## Ba4ZnSn2WO12 (P4/mmm)
DFT-r2SCAN results
volume: 14 Å^3/atom

## Ta2O3BrCl3 (C2/m)
r²SCAN+D4 results
static dielectric constant: 24

## LiCaBi2I (P4/nmm)
r²SCAN+rVV10 results
heat of formation: -0.9 eV atom⁻¹

## AcAgBi2 (P4/nmm)
r²SCAN+rVV10 results
volume: 30 Å^3/atom

## ScV2B4C (R-3m)
DFT-r2SCAN results
highest Γ-point phonon frequency without LO–TO splitting: 857 cm^-1
lowest optical phonon frequency: 210 cm^-1
RMS phonon frequency: 510 cm^-1

## As2O3Te2Cl8 (I-4)
r²SCAN+D4 results
magnetic moment per atom: 0.0 μ_B/atom

## Pb2MoO4F2 (Aea2)
r²SCAN+rVV10 results
heat of formation: -2.2 eV atom⁻¹

## Na2CdSiSe4 (I-42m)
r²SCAN+rVV10 results
heat of formation: -0.9 eV atom⁻¹

## U3Os3Sb4 (I-42d)
DFT-r2SCAN results
volumetric mass density: 13.03 g/cm3
crystal binding energy relative to isolated atoms: 5.38 eV atom⁻¹
D(EF): 1.227 per eV per atom

## MgPd6Pb (Fm-3m)
DFT-r2SCAN results
volume: 16 Å^3/atom

## Sr2PtTiO6 (I4/m)
DFT-r2SCAN results
volume: 12 Å^3/atom

## Si3AsP2Cl3 (P31m)
DFT-r2SCAN results
heat of formation: -0.7 eV atom⁻¹

## NaCa2Cu6Ge6 (I4/mmm)
DFT-PBEsol results
volumetric mass density: 6.03 g/cm3
D(EF): 0.32 per eV per atom

## MgPtGe (Pnma)
DFT-r2SCAN results
hyperbolic bandwidth: 0.00 eV
chroma in the L*a*b* color space: 17
lightness index L*: 86
redness (a*): -4
color coordinate b*: 17
smallest eigenvalue of the plasma frequency tensor: 4.23 eV

## RaBaN2H2 (P21/m)
DFT-HSE06 results
calculated smallest direct gap: 2.07 eV
calculated band gap with SOC: 1.95 eV

## Na3VS4 (I-43m)
r²SCAN+rVV10 results
heat of formation: -1.2 eV atom⁻¹